First-principles data

- Cr₂MoNbN₂ [#99]: RPBE (remark: doubtful: the average over energy may be far from the value at the Fermi level itself, and can even change the other way) near-Fermi-level density of states (DOS, window half-width ≈ 0.2 eV) 0.424 states/eV per atom
- Ga₂NSb [#156], under 5 GPa: WC near-Fermi-level density of states (DOS, window half-width ≈ 0.2 eV) 0.232 states/eV per atom, mean magnitude of the group velocity on the Fermi surface 9.374 10⁵ m/s
- GaGe [#216], lattice parameters set to SnGe values: DFT-LDA near-Fermi-level density of states (DOS, window half-width ≈ 0.2 eV) 0.698 states/eV per atom, mean magnitude of the group velocity on the Fermi surface 6.392 10⁵ m/s, Voigt–Reuss–Hill shear modulus 8.85 GPa, modulus of elasticity (Hill average) 23.10 GPa, elastic stiffness constant C11 25.99 GPa, elastic stiffness constant C12 16.55 GPa
- ReWSe₄ [#187]: LAK near-Fermi-level density of states (DOS, window half-width ≈ 0.2 eV) 0.323 states/eV per atom, degree of spin polarisation around E_F 99.75 %, largest local spin magnetic moment μ_spin 1.121 μ_B